monoclinic ordered Cu5Sn0.5Ge0.5 in C2/m, no. 12; DFT-LDA (remark: doubtful: it includes the strain energy of another functional's geometry); energy of mixing from Cu5Ge and Cu5Sn in the Cmmm structure 7.017 meV/atom
cubic trivanadium silicide, -3% uniaxial strain along [110]; DFT (r2SCAN); density of states within about 0.2 eV of the Fermi level 1.244 states/eV per atom; energy relative to the unstrained cell 3.311 meV/atom; uniaxial stress, positive in tension -4.721 GPa
tetragonal HgLiNaSe4Si in I-4, no. 82; rMS-RPBEl; volume 27.3 Å³/atom
rhombohedral AuF6Fe in R-3, no. 148, +1.6% biaxial strain in the (10-10) plane, other dimensions held; MACE-MPA-0 (machine-learned potential) (remark: without LO-TO splitting); highest zone-center phonon 586 cm-1
orthorhombic N2NbZr in Pmma, no. 51; DFT (PBEsol); formation energy -1.56 eV/atom
rhombohedral Ba4ClFN2 in R-3m, no. 166; hybrid DFT (HSE06); electron effective mass 0.59 m_e
cubic HfRh2Sc in Fm-3m, no. 225; DFT (PBEsol); formation energy -0.92 eV/atom
monoclinic Pb3Se5Zn2 in C2/m, no. 12; hybrid DFT (HSE06); theoretical band gap 0.62 eV
cubic IrSiTa in F-43m, no. 216; GW (G0W0@PBEsol); theoretical smallest direct gap 1.981 eV
tetragonal AlAuI4 in I-4, no. 82; DFT (r2SCAN); density 5.080 g/cm³; mean distance to the nearest neighbour 2.602 Å; lattice constant a 6.395 Å; lattice constant c 11.70 Å; mean distance from the Au site to its 4 nearest neighbours 2.805 Å
rhombohedral BiLiO6Sc2 in R3, no. 146; BEEF-vdW (remark: doubtful); hole mass (harmonic mean over directions) 2.837 m_e
rhombohedral Al4BN5 in R3m, no. 160; DFT (PBEsol); volume 9.6 Å³/atom
CuCOBr in Pmn21; r2SCAN+D3(BJ); lowest optical phonon at the zone centre (negative if imaginary) 57.10 cm⁻¹
V6PtCd in Pm-3; DFT-LDA; volume 13.5 Å³/atom
wolframite-type indium vanadate in P2/c, no. 13, at 3 GPa; DFT (r2SCAN); lowest optical phonon at the zone centre (negative if imaginary) 86.31 cm⁻¹; mean electronic relative permittivity 6.127; long-wavelength refractive index (mean over directions) 2.475
RhPt in Pm-3m; hybrid DFT (HSE06); theoretical band gap 0.00 eV
monoclinic CsKO2Pd in C2/m, no. 12; MACE-MPA-0 (machine-learned potential); volume 20.4 Å³/atom
orthorhombic AlNbO6Pb2 in Pmm2, no. 25; optB86b-vdW; theoretical smallest direct gap 2.022 eV
tetragonal ordered Mg0.5Cd0.5Se in P-4m2, no. 115, -2.4% biaxial strain in the (001) plane; WC; energy relative to the unstrained cell 4.483 meV/atom; mean in-plane stress, positive in tension -1.079 GPa
rhombohedral BeCd3Se3Te in R3m, no. 160; hybrid DFT (HSE06); density 5.473 g/cm³; mean distance to the nearest neighbour 2.444 Å; lattice constant a 8.440 Å; lattice constant c 10.49 Å; mean distance from Se to its nearest neighbour 2.283 Å; mean distance from Te to its nearest neighbour 2.475 Å
rhombohedral AsKLi6O6 in R-3m, no. 166; MN15-L; theoretical smallest direct gap 4.328 eV
rhombohedral aluminum monoxycarbide in R-3m, no. 166, +2.25% biaxial strain in the (10-10) plane; DFT (r2SCAN); lattice constant a 3.054 Å; lattice constant c 29.87 Å; density 3.331 g/cm³; mean distance to the nearest neighbour 1.964 Å; shortest distance from Al to its first shell of neighbours 1.931 Å; longest distance from Al to its first shell of neighbours 2.242 Å [observed: unstrained Al2CO (wurtzite, P63mc): density 3.09 g/cm³ (X-ray density)]
trigonal BaILuO6 in P312, no. 149, +1% biaxial strain in the (0001) plane; hybrid DFT (HSE06) (remark: without LO-TO splitting); highest zone-center phonon 714 cm-1
cubic scandium niobate in F-43m, no. 216, on the lattice of AlNbO4; DFT (PBEsol); lowest optical phonon at the zone centre (negative if imaginary) -251.9 cm⁻¹; mean electronic relative permittivity 2.600; long-wavelength refractive index (mean over directions) 1.613; birefringence (extraordinary less ordinary index) 0.000